Computed values

We ran HISS on C6H6S6 in P21/c (P = 1.5 GPa) and found that its calculated minimum direct band gap is 3.886 eV.